| compound | symmetry | case | method | remark | surface energy σ [J/m2] | measured |
|---|---|---|---|---|---|---|
| SrB₆(110) surface | Pm-3m, no. 221 | 14.8 Å film | r2SCAN meta-GGA | - | 3.04 | - |
| tetragonal γ-LiAlO₂(001) surface | - | 9.4 Å film | rigid-ion Morse (force field) | - | 2.00 | - |
| TiPtSi₂(010) surface | Pmn2₁, no. 31 | 11.2 Å film | WC | doubtful: it includes the strain energy of another functional's geometry | 1.71 | - |
| NiAs-type CrSb(11-20) surface | - | 6.0 Å film | SevenNet-l3i5 (machine-learned potential) | - | 1.14 | - |
| naquite (FeSi) | - | (001) slab, 6.7 Å film | SCAN | doubtful: it includes the strain energy of another functional's geometry | 2.84 | - |
| β-brass (CuZn) | Pm-3m, no. 221 | (110) slab, 12.3 Å film | MACE-MPA-0 (machine-learned potential) | - | 1.02 | - |
| CdHgZnTe₃(010) surface | Imm2, no. 44 | 6.7 Å film | WC | doubtful: it includes the strain energy of another functional's geometry | 0.30 | - |
| Pd4Co2Si3 | Amm2 | (010) surface, 15.5 Å film | DFT (PBE) | doubtful: it includes the strain energy of another functional's geometry | 2.00 | - |
| CuPt-ordered Ga₀.₅Al₀.₅As(11-20) surface | R3m, no. 160 | 4.0 Å film | DFT (PBEsol) | - | 0.62 | - |
| SrPbCl₄(11-20) surface | R-3m, no. 166 | 10.0 Å film | DFT (PBEsol) | doubtful: it includes the strain energy of another functional's geometry | 0.22 | - |
| α-Li₂O(111) surface | - | 7.9 Å film | DFT (PBEsol) | - | 0.61 | - |
| theta-Al₂O₃(001) surface | C2/m, no. 12 | 22.0 Å film | PW91 | doubtful: it includes the strain energy of another functional's geometry | 1.44 | Al2O3 (phase not stated): mean surface energy = 0.9 J/m² |
| IrPd₂NiGe₂(100) surface | P4/nmm, no. 129 | 3.7 Å film | r2SCAN meta-GGA | doubtful: it includes the strain energy of another functional's geometry | 1.52 | - |
| La₃Pb₇(100) surface | Cmmm, no. 65 | 9.5 Å film | DFT (PBE) | doubtful: it includes the strain energy of another functional's geometry | 0.56 | - |
| ordered PdGe₀.₅Si₀.₅(100) surface | Pmn2₁, no. 31 | 3.5 Å film | DFT (PBEsol) | - | 1.36 | - |
| WSn₂(0001) surface | P6₂22, no. 180 | 10.0 Å film | DFT (PBE) | - | 0.85 | - |